Calculated properties

ordered In0.75Al0.25Sb (P-43m) by HSE06 → calculated minimum vertical band gap 0.783 eV
ordered K0.5Li0.5NbO3 (R3m) by AM05 → calculated minimum vertical band gap 2.567 eV
KGaSnS4 (I-4), +1.5% biaxial strain in the (001) plane, other dimensions held by GGA-PBEsol → calculated minimum vertical band gap 2.360 eV; vs lab value: unstrained KGaSnS4 (cubic, Pa-3): band gap = 2.1 eV
B2NAs (P-4m2), +1.6% uniaxial strain along [001] by CAM-B3LYP → calculated minimum vertical band gap 3.898 eV
AlB3N4 (P-4m2), uniaxial strain ∥ [110]: +1.5% by HSE06 → calculated minimum vertical band gap 4.804 eV
Zr3SiO8 (I-42m) by HSE06 → calculated minimum vertical band gap 5.860 eV
Mg2ZnCd2O5 (Imm2) by HSE06 → calculated minimum vertical band gap 2.218 eV
Mg3GeTe4 (I-42m) by LDA → calculated minimum vertical band gap 1.671 eV
Mg2H2O3 (P-3m1), uniaxial [11-20] strain of -3%, laterally clamped by r2SCAN+D3(BJ)-ATM → calculated minimum vertical band gap 4.900 eV
ordered Mg0.5Zn0.5Te (P-4m2), (001) in-plane biaxial strain of -2.25% by HSE06 → calculated minimum vertical band gap 2.641 eV
ordered Cd0.6Mg0.4Se (R3m), strained +1.2% in shear between [1-100] and [11-20] by LDA → calculated minimum vertical band gap 0.760 eV
CsAsN2 (Fd-3m) by TASK → calculated minimum vertical band gap 1.035 eV
Cs5H3F2 (C2/m), (001) in-plane biaxial strain of -2.4% by r²SCAN → calculated minimum vertical band gap 3.230 eV
ordered In0.2Ga0.2Al0.6As (Imm2), at the lattice parameters of InGaAl3P5 by HSE06 → calculated minimum vertical band gap 1.894 eV
ordered Zn0.4Cd0.6S0.4Te0.6 (Imm2) by HSE06 → calculated minimum vertical band gap 1.408 eV
Cd3S2Te (R3m) by HISS → calculated minimum vertical band gap 1.155 eV